Q: What does r²SCAN give for nitrogen incorporated on the oxygen sublattice (N_O) in cubic Y2O3 [Ia-3, No. 206] (defect charge of -1)?
A: The mean Bader charge on 3 Y atoms at 2.2 Å from the defect centre is 2.14 e, the Bader charge of one Y atom 2.3 Å from the defect center is 2.15 e, the mean Bader charge on 4 O atoms at 3.0 Å from the defect centre is -1.47 e, the Bader charge of one O atom 3.2 Å from the defect center is -1.47 e, the mean Bader charge on 4 O atoms at 3.5 Å from the defect centre is -1.47 e and the mean Bader charge on 2 O atoms at 3.7 Å from the defect centre is -1.47 e.